First-principles data

- PbAs₂Te₄ in #166: DFT (LDA) frequency of the lowest Γ-point optical mode (negative values denote imaginary frequencies) 42.18 cm-1